Calculated properties

r2SCAN on r2SCAN+rVV10 geometries run on free-standing brookite TiO2(111) slab with 3 cation layers, bare slab, Miller indices for a 9.2 × 5.4 × 5.1 Å cell (remark: not checked against measurements; these methods wrongly put other TiO2 phases below rutile) finished: energy difference ΔE relative to the bulk tetragonal rutile (P42/mnm) phase = 348.6 meV per cation, bulk energy of the corresponding polymorph with respect to rutile (P42/mnm) = -28.7 meV per cation